Calculated properties

an O vacancy with added F near the interface of amorphous SiO2 on amorphous InGaZnO4, 1.3 Å into the amorphous InGaZnO4 from interface 1 | HSE06 (remark: one site in one model; a lower structure may be missing; not checked against measurements) | Eb (positive if bound) vs. interstitial F 5.1 Å into amorphous InGaZnO4, EF at the valence band maximum of amorphous InGaZnO4: -1.20 eV | energy to release F to an interstitial site 5.1 Å into amorphous InGaZnO4, Fermi level at mid-gap of amorphous InGaZnO4: 1.42 eV | binding energy (positive if bound) relative to interstitial F 5.1 Å into the amorphous InGaZnO4, Fermi level at the CBM of amorphous InGaZnO4: 1.83 eV